DFT results

r²SCAN+rVV10//rev-vdW-DF2 gives NiSi2(s) formation via Ni(CO)4(g) + 2 SiH3N(CH3)2(g) → NiSi2(s) + 2 CH3NCH2(g) + 4 CO(g) + 4 H2(g) (remark: this method missed its lab check, putting depositions too far uphill) an electronic reaction energy ΔEr of 4.80 eV, a free energy change of the reaction at 200 °C, 1 bar of each gas of -0.09 eV, a free energy change of the reaction at 300 °C, 1 bar of each gas of -0.97 eV and a free energy change of the reaction at 400 °C, 1 bar of each gas of -1.85 eV.
transition-state theory on optB88-vdW//r²SCAN+rVV10 predicts that the reaction O-[C4H12NSi]* + HfCp(NMe2)3 → O-Hf(C5H5)(NMe2)2* + [C4H12NSi]NMe2 (HfCp(NMe2)3 = (cyclopentadienyl)tris(dimethylamido)hafnium) at a full inhibitor layer of bis(dimethylamino)dimethylsilane (bound by SiMe2(NMe2)2 + H* → SiC4H12N* + C2H7N; 2.1 per nm²) on amorphous SiO2 with 4.1 OH per nm² (1.45 nm² cell, gas at 10 Pa) (remark: not checked against measurements; an unconfirmed saddle; one patch of a glass that a learned potential made; the slab has a lower form; with estimated vibrations) has a log10(k/s⁻¹) from the adsorbed state at 250 °C of -14.8.
r²SCAN+rVV10 predicts that wurtzite-structure GaN containing 8.33 at.% calcium and 8.33 at.% zirconium relative to total cations ((0001) film at -2% biaxial strain, one quasi-random Ga40Ca4Zr4N48 cell) has an effective number of nearest neighbors of N of 3.8 and a mean bond length around N of 1.953 angstrom.
a collision-limit estimate on ωB97M(2)//PBE0-D3(BJ) predicts that the gas-phase reaction AlCl(NMe2)2 → AlCl(NMe2) + NMe2 (remark: not checked against measurements) has a log10 of the upper-bound first-order rate constant (s⁻¹) in the high-pressure limit at 200 °C of -22.4, a log10 of the upper-bound first-order rate constant (s⁻¹) in the high-pressure limit at 300 °C of -15.0 and a log10 of the upper-bound first-order rate constant (s⁻¹) in the high-pressure limit at 400 °C of -9.9.
rev-vdW-DF2 predicts that the reaction BH3* → BH2* + H* on Mo(321) (remark: not checked against measurements) has a reaction energy at infinite separation of the adsorbed species of -0.64 eV.
transition-state theory on PBEsol with r²SCAN+rVV10's prefactor predicts that N_1 on Cu(111) (remark: the same calculation in r2SCAN+rVV10 missed its lab check on barriers) has a hopping rate per path in the easiest direction at 25 °C of 1.9e+08 s⁻¹, a hopping rate per path in the easiest direction at 100 °C of 1.7e+09 s⁻¹, a hopping rate per path in the easiest direction at 250 °C of 2.1e+10 s⁻¹ and a hopping rate per path in the easiest direction at 400 °C of 8.7e+10 s⁻¹.
transition-state theory on PBE0-D3(BJ) gives the gas-phase reaction GaH2Et → GaH + C2H6 (remark: not checked against measurements) a log10 of the first-order rate coefficient at the high-pressure limit, in s⁻¹, at 200 °C of -11.5, a log10 of the first-order rate coefficient at the high-pressure limit, in s⁻¹, at 300 °C of -7.2 and a log10 of the first-order rate coefficient at the high-pressure limit, in s⁻¹, at 400 °C of -4.2.
LAK + defect scattering theory gives off-center substitutional Ta at the Co site in cubic CoSi2 (space group Fm-3m) (remark: not checked against measurements) a residual resistivity per atomic percent in the dilute limit of 19.0 μΩ cm per at.%.